formula	case	functional	remark	result
H-covered Si(001)-2×1, with one Ge atom just under the site	reaction Si2H6(g) + H* → SiH3* + SiH4(g) (exchange with a surface group; the molecule's Si atom gives one of its own H atoms to the leaving group, and takes the surface's) at a surface Si atom, 2.36 nm² cell	transition-state theory on rev-vdW-DF2//r2SCAN+rVV10	not checked against measurements	log10(rate/s⁻¹) per free site from the gas at 1 Torr, 400 °C -8.5; log10(rate/s⁻¹) per free site from the gas at 1 Torr, 600 °C -5.9; log10(rate/s⁻¹) per free site from the gas at 1 Torr, 800 °C -4.3; log10(rate/s⁻¹) per free site from the gas at 1 Torr, 1000 °C -3.1; common logarithm of the rate constant in s⁻¹ for the adsorbed reactant to cross the barrier at 400 °C -0.3; common logarithm of the rate constant in s⁻¹ for the adsorbed reactant to cross the barrier at 600 °C 2.7
Si(001) 2x1 (rest of the surface covered with Cl)	reaction SiF4(g) → SiF3* + F* (dissociative adsorption) at the two atoms of one dimer (bare Si and bare Si), slab area 2.36 nm² per cell	transition-state theory on rev-vdW-DF2//r2SCAN+rVV10	r2SCAN+rVV10 missed its lab check on barriers	log10(r/s⁻¹) per free site from the gas at 1 Torr and 400 °C 0.3; log10(r/s⁻¹) per free site from the gas at 1 Torr and 600 °C 0.7; log10(r/s⁻¹) per free site from the gas at 1 Torr and 800 °C 1.0; log10(r/s⁻¹) per free site from the gas at 1 Torr and 1000 °C 1.2; lg(k/s⁻¹) for passage over the barrier from the adsorbed state at 400 °C 8.1; lg(k/s⁻¹) for passage over the barrier from the adsorbed state at 600 °C 8.9
amorphous SiO2 with 1.4 free OH per nm²	etch step (*O)3Si(OH) + HF(g) → (*O)3SiF + H2O(g) (HF replacing OH), at the Si that starts bonded to O at 1.62, O at 1.63, O at 1.65 and O at 1.66 Å, whose 1.62 Å bond breaks, 1.45 nm² cell	transition-state theory on rev-vdW-DF2//r2SCAN+rVV10	r2SCAN+rVV10 missed its lab check on barriers; one patch of a glass that a learned potential made; one site of one small amorphous model; the surface is metastable, as it has a lower form	log10(r/s⁻¹) for barrier crossing per vacant site from the gas at 1 Torr and 25 °C -6.2; log10(r/s⁻¹) for barrier crossing per vacant site from the gas at 1 Torr and 250 °C -2.6; log10(r/s⁻¹) for barrier crossing per vacant site from the gas at 1 Torr and 600 °C -0.6; log10 of the rate constant in s⁻¹ for passage from the adsorbed state through the TS at 25 °C -3.2; log10 of the rate constant in s⁻¹ for passage from the adsorbed state through the TS at 250 °C 3.1; log10 of the rate constant in s⁻¹ for passage from the adsorbed state through the TS at 600 °C 6.5
4H-SiC(0001) with single-bilayer steps and hydrogen passivation everywhere but the reaction site	reaction SiCl3CH3(g) → SiCl2CH3* + Cl* (dissociative adsorption; SiCl2CH3 goes to the C atom and Cl to the Si atom) at an atom of a step's edge and a top atom bonded to it (bare C and bare Si), periodic surface cell, 2.62 nm²	transition-state theory on ωB97M-V//r2SCAN+rVV10	r2SCAN+rVV10 missed its lab check on barriers	log10(rate/s⁻¹) per free site from the gas at 1 Torr, 1100 °C 1.7; log10(rate/s⁻¹) per free site from the gas at 1 Torr, 1350 °C 1.6; log10(rate/s⁻¹) per free site from the gas at 1 Torr, 1600 °C 1.5; common logarithm of the rate constant in s⁻¹ for the adsorbed reactant to cross the barrier at 1100 °C 10.4; common logarithm of the rate constant in s⁻¹ for the adsorbed reactant to cross the barrier at 1350 °C 10.6; common logarithm of the rate constant in s⁻¹ for the adsorbed reactant to cross the barrier at 1600 °C 10.8
otherwise Cl-covered Ge(001)-2×1	reaction Si3H8(g) → Si2H5* + SiH3* (dissociative adsorption) at the two atoms of one dimer (bare Ge and bare Ge), 2.56 nm² cell	transition-state theory on HSE06-D3(BJ)//r2SCAN+rVV10	r2SCAN+rVV10 missed its lab check on barriers; one fragment hasn't reached its own site	log10(rate/s⁻¹) per free site from the gas at 1 Torr, 500 °C 4.1; common logarithm of the rate constant in s⁻¹ for the adsorbed reactant to cross the barrier at 300 °C 9.2; common logarithm of the rate constant in s⁻¹ for the adsorbed reactant to cross the barrier at 400 °C 9.5; common logarithm of the rate constant in s⁻¹ for the adsorbed reactant to cross the barrier at 500 °C 9.8
clean m-HfO2(001)	etch step CH3Cl(g) → CH3 (on 1 O) + Cl (on 2 Hf) (CH3Cl breaking its C-Cl bond), 1.06 nm^2 surface supercell	transition-state theory on r2SCAN+rVV10	not checked against measurements; the surface is metastable, as it has a lower form	log10(rate/s⁻¹) per free site, from the gas at 1 Torr and 250 °C -5.9; log10(rate/s⁻¹) per free site, from the gas at 1 Torr and 600 °C -2.5; lg(k/s⁻¹) at 25 °C, reactant already adsorbed -15.7; lg(k/s⁻¹) at 250 °C, reactant already adsorbed -3.5; lg(k/s⁻¹) at 600 °C, reactant already adsorbed 3.0
NiCl2(10-14)	ligand transfer Cl* + HI → I* + HCl, which hands I to a top Ni atom (originally bonded to 5 Cl), 1.44 nm² cell	transition-state theory on r2SCAN+rVV10	this method missed its lab check on barriers; the saddle may be that of another motion	log10(rate/s⁻¹) per free site, from the gas at 1 Torr and 150 °C -5.5; log10(rate/s⁻¹) per free site, from the gas at 1 Torr and 250 °C -4.0; log10(rate/s⁻¹) per free site, from the gas at 1 Torr and 350 °C -2.9; lg(k/s⁻¹) at 150 °C, reactant already adsorbed -0.5; lg(k/s⁻¹) at 250 °C, reactant already adsorbed 1.8; lg(k/s⁻¹) at 350 °C, reactant already adsorbed 3.4
F/H-terminated GaN(10-10) (one F per surface Ga, one H per surface N)	etch step *NH + HCl(g) → Cl (on 1 Ga) + *NH-H (HCl splitting its H-Cl bond), supercell cross-section 0.99 nm²	transition-state theory on HSE06-D3(BJ)//r2SCAN+rVV10	not checked against measurements	log10(r/s⁻¹) for barrier crossing per vacant site from the gas at 1 Torr and 25 °C -23.5; log10(r/s⁻¹) for barrier crossing per vacant site from the gas at 1 Torr and 250 °C -12.4; log10(r/s⁻¹) for barrier crossing per vacant site from the gas at 1 Torr and 600 °C -6.4; log10 of the rate constant in s⁻¹ for passage from the adsorbed state through the TS at 25 °C -21.7; log10 of the rate constant in s⁻¹ for passage from the adsorbed state through the TS at 250 °C -7.5; log10 of the rate constant in s⁻¹ for passage from the adsorbed state through the TS at 600 °C 0.0
Si3N4 (amorphous, surface F: 4.3 nm⁻², surface NH: 4.3 nm⁻²)	etch step (*N)3SiF + COF2(g) → (*N)2SiF2 + *N(COF) (COF2 breaking the Si-N back bond), site: Si, initial bonds: F 1.58 Å, N 1.73 Å, N 1.77 Å, N 1.80 Å, bond broken: 1.77 Å, cell area: 1.16 nm²	transition-state theory on rev-vdW-DF2//r2SCAN+rVV10	r2SCAN+rVV10 missed its lab check on barriers; its edge-sharing tetrahedra may be unusually reactive; one patch of a glass that a learned potential made; one site of one small amorphous model; the surface is metastable, as it has a lower form	log10(r/s⁻¹) for barrier crossing per vacant site from the gas at 1 Torr and 25 °C -10.1; log10(r/s⁻¹) for barrier crossing per vacant site from the gas at 1 Torr and 250 °C -5.8; log10(r/s⁻¹) for barrier crossing per vacant site from the gas at 1 Torr and 600 °C -3.3; log10 of the rate constant in s⁻¹ for passage from the adsorbed state through the TS at 25 °C -4.2; log10 of the rate constant in s⁻¹ for passage from the adsorbed state through the TS at 250 °C 3.2; log10 of the rate constant in s⁻¹ for passage from the adsorbed state through the TS at 600 °C 7.2
Si(001)-2×1 with H background coverage around the reaction site and one Ga surface atom at the nearest like site not bonded to that site	reaction SiHCl3(g) → SiHCl2* + Cl* (dissociative adsorption) at the two atoms of one dimer (bare Si and bare Si), Ga without H, 2.36 nm² supercell	transition-state theory on RPBE//r2SCAN+rVV10	r2SCAN+rVV10 missed its lab check on barriers	log10(rate/s⁻¹) per free site from the gas at 1 Torr, 400 °C -2.5; log10(rate/s⁻¹) per free site from the gas at 1 Torr, 600 °C -1.6; log10(rate/s⁻¹) per free site from the gas at 1 Torr, 800 °C -1.0; log10(rate/s⁻¹) per free site from the gas at 1 Torr, 1000 °C -0.5
RuAl (110) surface, no adsorbates	etch step HF(g) → F (on 1 Al) + H (on 1 Al and 2 Ru) (HF breaking its H-F bond), 1.00 nm^2 surface supercell	transition-state theory on r2SCAN+rVV10	not checked against measurements; r2SCAN+rVV10's magnetism here may be an artefact	log10(rate/s⁻¹) per free site, from the gas at 1 Torr and 250 °C 4.9; log10(rate/s⁻¹) per free site, from the gas at 1 Torr and 600 °C 4.4; lg(k/s⁻¹) at 25 °C, reactant already adsorbed 9.7; lg(k/s⁻¹) at 250 °C, reactant already adsorbed 10.7; lg(k/s⁻¹) at 600 °C, reactant already adsorbed 11.3
unmodified α-Al2O3(0001) surface	etch step CF4(g) → CF2 (on 1 O) + 2 F (each on 1 Al) (CF4 breaking its C-F bond), 1.37 nm^2 surface supercell	transition-state theory on r2SCAN+rVV10	not checked against measurements	log10(rate/s⁻¹) per free site, from the gas at 1 Torr and 25 °C -19.8; log10(rate/s⁻¹) per free site, from the gas at 1 Torr and 250 °C -10.4; log10(rate/s⁻¹) per free site, from the gas at 1 Torr and 600 °C -5.2; lg(k/s⁻¹) at 25 °C, reactant already adsorbed -16.1; lg(k/s⁻¹) at 250 °C, reactant already adsorbed -3.9; lg(k/s⁻¹) at 600 °C, reactant already adsorbed 2.7
fluorinated w-ZnO(10-10) (11.9 F/nm²)	ligand transfer F* + BBr3 → Br* + BFBr2, which hands Br to a top Zn atom (originally bonded to 4 F and 1 O), 1.34 nm^2 surface supercell	transition-state theory on rev-vdW-DF2//r2SCAN+rVV10	r2SCAN+rVV10 missed its lab check on barriers; a barrierless path may exist; a higher saddle may lie on the way; much of the barrier may be the way back from a partly reacted state; the barrier may be largely the molecule's release from another site; the surface is metastable, as it has a lower form	log10(rate/s⁻¹) per free site, from the gas at 1 Torr and 150 °C 3.3; log10(rate/s⁻¹) per free site, from the gas at 1 Torr and 250 °C 2.9; log10(rate/s⁻¹) per free site, from the gas at 1 Torr and 350 °C 2.6; lg(k/s⁻¹) at 150 °C, reactant already adsorbed 8.2; lg(k/s⁻¹) at 250 °C, reactant already adsorbed 9.3; lg(k/s⁻¹) at 350 °C, reactant already adsorbed 10.1